First-principles data

| Compound | Case | Theory | Remark | Initial-state O 1s core-level binding energy shift relative to the O average in the defect-free film [eV] | Initial-state contribution to the O 1s binding energy shift, referenced to the same atom with no defect present [eV] |
|---|---|---|---|---|---|
| amorphous InGaZnO4 | O atom (bonded to 1 Ga and 2 Zn; 3.62 Å from the defect) at interstitial H (charge -1; as a hydroxyl; nearest metals In at 2.6 Å, Zn at 2.6 Å, Ga at 2.7 Å, Ga at 2.8 Å and In at 3.0 Å) | r2SCAN | not checked against measurements; a learned potential made the glass; metals trap two of the electrons, and in HSE06 such forms are almost never as stable as charge +1; includes a lasting rearrangement of the glass; without the cell's charged background, about 0.2 eV higher per unit of positive charge; with the core hole its sign may differ | -0.88 | -0.19 |